## atomic nitrogen adsorbed as a layer on Co/Si-terminated CoSi2(110), surface cell area 1.21 nm²
optB88-vdW//rev-vdW-DF2 results
remark: not checked against measurements; the surface itself rearranges; may be far too high, as forms that rebuild the surface were set aside
adsorbate formation energy averaged over the layer, 14.0 nm⁻², with the chemical potential set by N2(g): -0.58 eV
adsorbate formation energy averaged over the layer, 14.8 nm⁻², with the chemical potential set by N2(g): -0.56 eV

## (CH3)3CN-covered Mo/Si-terminated tetragonal MoSi2(110), surface cell area 1.25 nm²
r2SCAN+rVV10//rev-vdW-DF2 results
remark: not checked against measurements; a forced packing, past saturation
adlayer formation energy per adsorbate at 4.0 nm⁻², from CH4(g), NH3(g) and H2(g): 2.63 eV

## Al(CH3) overlayer on θ-CuAl2(001) with Al termination, surface cell area 1.46 nm²
RPBE//rev-vdW-DF2 results
remark: not checked against measurements; the surface itself rearranges
integral formation energy per adsorbate at 5.5 nm⁻², Al(s)/CH4(g)/H2(g) references: 0.29 eV
integral formation energy per adsorbate at 6.8 nm⁻², Al(s)/CH4(g)/H2(g) references: 0.44 eV
integral formation energy per adsorbate at 8.2 nm⁻², Al(s)/CH4(g)/H2(g) references: 0.63 eV
integral formation energy per adsorbate at 8.9 nm⁻², Al(s)/CH4(g)/H2(g) references: 0.76 eV

## an adlayer of NH on Al-terminated γ-TiAl(110), 1.37 nm² cell
RPBE//rev-vdW-DF2 results
remark: not checked against measurements; the surface itself rearranges
integral formation energy per adsorbate at 13.1 nm⁻², NH3(g)/H2(g) references: -0.32 eV
integral formation energy per adsorbate at 17.5 nm⁻², NH3(g)/H2(g) references: -0.17 eV

## an adlayer of atomic Si on Mo(110), 1.12 nm² cell
rev-vdW-DF2 results
integral formation energy per adsorbate at 16.9 nm⁻², SiH4(g)/H2(g) references: -0.81 eV

## OH adlayer on the Pt(111) surface, surface cell area 1.29 nm²
optB88-vdW//rev-vdW-DF2 results
integral formation energy per adsorbate at 0.8 nm⁻², H2O(g)/H2(g) references: 0.63 eV
integral formation energy per adsorbate at 2.3 nm⁻², H2O(g)/H2(g) references: 0.45 eV
integral formation energy per adsorbate at 9.3 nm⁻², H2O(g)/H2(g) references: 0.42 eV
integral formation energy per adsorbate at 11.7 nm⁻², H2O(g)/H2(g) references: 0.44 eV
integral formation energy per adsorbate at 14.8 nm⁻², H2O(g)/H2(g) references: 0.46 eV
integral formation energy per adsorbate at 16.3 nm⁻², H2O(g)/H2(g) references: 0.65 eV

## adsorbed acac layer on Al/Co-terminated CoAl(110), 1.6 nm² cell, acac: acetylacetonate
rev-vdW-DF2 results
remark: not checked against measurements; the program warned about an electronic state
adlayer formation energy per adsorbate at 0.6 nm⁻², from CH4(g), H2O(g) and H2(g): 3.53 eV
adlayer formation energy per adsorbate at 1.9 nm⁻², from CH4(g), H2O(g) and H2(g): 3.54 eV

## Si-terminated HfSi(210) (unit cell with b < c < a) with an adsorbed layer of N(CH3)2, surface cell area 1.07 nm²
r2SCAN+rVV10//rev-vdW-DF2 results
remark: not checked against measurements
adlayer formation energy per adsorbate at 0.9 nm⁻², from CH4(g), NH3(g) and H2(g): 1.24 eV
adlayer formation energy per adsorbate at 1.9 nm⁻², from CH4(g), NH3(g) and H2(g): 1.21 eV
adlayer formation energy per adsorbate at 2.8 nm⁻², from CH4(g), NH3(g) and H2(g): 1.23 eV
adlayer formation energy per adsorbate at 3.7 nm⁻², from CH4(g), NH3(g) and H2(g): 1.24 eV
adlayer formation energy per adsorbate at 4.7 nm⁻², from CH4(g), NH3(g) and H2(g): 1.31 eV
adlayer formation energy per adsorbate at 5.6 nm⁻², from CH4(g), NH3(g) and H2(g): 1.62 eV

## adlayer of fluorine atoms on the Ni/Si-terminated NiSi(010) slab (bulk lattice parameters b < a < c), surface cell area 1.16 nm²
optB88-vdW//rev-vdW-DF2 results
remark: not checked against measurements
adsorbate formation energy averaged over the layer, 0.9 nm⁻², with the chemical potential set by F2(g): -4.33 eV
adsorbate formation energy averaged over the layer, 3.5 nm⁻², with the chemical potential set by F2(g): -4.32 eV
adsorbate formation energy averaged over the layer, 6.9 nm⁻², with the chemical potential set by F2(g): -4.29 eV

## CHC(ads) on TiN(100), mixed N–Ti termination, surface cell area 1.07 nm²
RPBE//rev-vdW-DF2 results
remark: not checked against measurements; at best metastable in rev-vdW-DF2
integral formation energy per adsorbate at 10.2 nm⁻², CH4(g)/H2(g) references: 5.27 eV

## SiH overlayer on δ-Ni2Si(100) with Ni termination (Miller indices for b < a < c), surface cell area 1.05 nm²
rev-vdW-DF2 results
remark: not checked against measurements; the surface itself rearranges
integral formation energy per adsorbate at 13.4 nm⁻², SiH4(g)/H2(g) references: -0.62 eV
integral formation energy per adsorbate at 15.3 nm⁻², SiH4(g)/H2(g) references: -0.40 eV

## adsorbed layer of Cl atoms on Al-terminated Al3Ti(110), surface cell area 1.4 nm²
r2SCAN+rVV10//rev-vdW-DF2 results
remark: not checked against measurements
adsorbate formation energy averaged over the layer, 0.7 nm⁻², with the chemical potential set by Cl2(g): -2.43 eV
adsorbate formation energy averaged over the layer, 2.9 nm⁻², with the chemical potential set by Cl2(g): -2.45 eV
adsorbate formation energy averaged over the layer, 4.3 nm⁻², with the chemical potential set by Cl2(g): -2.44 eV

## Me-amd-covered Ru(0001), 1.02 nm² cell, Me-amd: N,N'-dimethylacetamidinate
RPBE//rev-vdW-DF2 results
remark: not checked against measurements
adlayer formation energy per adsorbate at 1.0 nm⁻², from CH4(g), NH3(g) and H2(g): 4.89 eV
adlayer formation energy per adsorbate at 2.0 nm⁻², from CH4(g), NH3(g) and H2(g): 5.15 eV
adlayer formation energy per adsorbate at 2.9 nm⁻², from CH4(g), NH3(g) and H2(g): 5.38 eV
adlayer formation energy per adsorbate at 3.9 nm⁻², from CH4(g), NH3(g) and H2(g): 5.95 eV

## an adlayer of CH3C on Rh(211), 1.07 nm² cell
r2SCAN+rVV10//rev-vdW-DF2 results
remark: the surface itself rearranges; a forced packing, past saturation; the slab's lower magnetic state isn't used
integral formation energy per adsorbate at 13.1 nm⁻², CH4(g)/H2(g) references: 2.73 eV

## an adlayer of NH2 on Al/Ir-terminated IrAl(110), 1.02 nm² cell
optB88-vdW//rev-vdW-DF2 results
remark: not checked against measurements; the surface itself rearranges
integral formation energy per adsorbate at 11.7 nm⁻², NH3(g)/H2(g) references: -0.14 eV
integral formation energy per adsorbate at 13.7 nm⁻², NH3(g)/H2(g) references: -0.01 eV
integral formation energy per adsorbate at 15.6 nm⁻², NH3(g)/H2(g) references: 0.11 eV

## an adlayer of atomic Mo on Mo/N-terminated β-Mo2N(001), 1.08 nm² cell
r2SCAN+rVV10//rev-vdW-DF2 results
remark: not checked against measurements; lies above a mixture of thinner and denser layers in rev-vdW-DF2
average formation energy per adsorbed species at 3.7 per square nanometre, referred to solid molybdenum: 1.44 eV
average formation energy per adsorbed species at 5.6 per square nanometre, referred to solid molybdenum: 1.21 eV
average formation energy per adsorbed species at 13.0 per square nanometre, referred to solid molybdenum: 0.85 eV
average formation energy per adsorbed species at 16.7 per square nanometre, referred to solid molybdenum: 0.62 eV

## OH adlayer on the Si-terminated ZrSi2(021) surface (c < a < b), surface cell area 0.92 nm²
rev-vdW-DF2 results
remark: not checked against measurements; the surface itself rearranges; may be far too high, as forms that rebuild the surface were set aside
integral formation energy per adsorbate at 15.3 nm⁻², H2O(g)/H2(g) references: -1.12 eV
integral formation energy per adsorbate at 19.7 nm⁻², H2O(g)/H2(g) references: -0.93 eV

## layer of Ti adatoms on the Si-terminated C49-TiSi2(021) surface (a < c < b setting), surface cell area 1.36 nm²
RPBE//rev-vdW-DF2 results
remark: not checked against measurements; lies above a mixture of thinner and denser layers in rev-vdW-DF2; the program warned about an electronic state
average formation energy per adsorbed species at 14.7 per square nanometre, referred to solid titanium: -0.06 eV

## an adlayer of atomic O on Si-terminated tetragonal WSi2(112), 1.24 nm² cell
rev-vdW-DF2 results
remark: not checked against measurements
adsorbate formation energy averaged over the layer, 0.8 nm⁻², with the chemical potential set by O2(g): -3.38 eV

## layer of W adatoms on the W(110) surface, surface cell area 1.14 nm²
r2SCAN+rVV10//rev-vdW-DF2 results
remark: not checked against measurements
average formation energy per adsorbed species at 0.9 per square nanometre, referred to solid tungsten: 1.36 eV
average formation energy per adsorbed species at 14.1 per square nanometre, referred to solid tungsten: 0.01 eV

## an adlayer of acac on Al-terminated RuAl(100), 1.07 nm² cell, acac: acetylacetonate
rev-vdW-DF2 results
remark: not checked against measurements
adlayer formation energy per adsorbate at 0.9 nm⁻², from CH4(g), H2O(g) and H2(g): 2.84 eV
adlayer formation energy per adsorbate at 2.8 nm⁻², from CH4(g), H2O(g) and H2(g): 2.73 eV
adlayer formation energy per adsorbate at 3.7 nm⁻², from CH4(g), H2O(g) and H2(g): 3.22 eV

## RhAl(110) (Al/Rh termination) with an N,N'-dimethylacetamidinate adlayer, 1.01 nm² cell, Me-amd: N,N'-dimethylacetamidinate
rev-vdW-DF2 results
remark: not checked against measurements; a forced packing, past saturation
adlayer formation energy per adsorbate at 4.9 nm⁻², from CH4(g), NH3(g) and H2(g): 4.46 eV

## adsorbed layer of I atoms on Si-terminated NiSi2(111), surface cell area 1.15 nm²
r2SCAN+rVV10//rev-vdW-DF2 results
remark: not checked against measurements
adsorbate formation energy averaged over the layer, 6.1 nm⁻², with the chemical potential set by I2(g): -1.31 eV
adsorbate formation energy averaged over the layer, 6.9 nm⁻², with the chemical potential set by I2(g): -1.27 eV
adsorbate formation energy averaged over the layer, 7.8 nm⁻², with the chemical potential set by I2(g): -1.25 eV

## layer of adsorbed CH3C on aluminum-terminated Al3Ta (110), surface cell area 1.4 nm²
RPBE//rev-vdW-DF2 results
remark: not checked against measurements; the surface itself rearranges; at best metastable in rev-vdW-DF2
integral formation energy per adsorbate at 10.0 nm⁻², CH4(g)/H2(g) references: 3.56 eV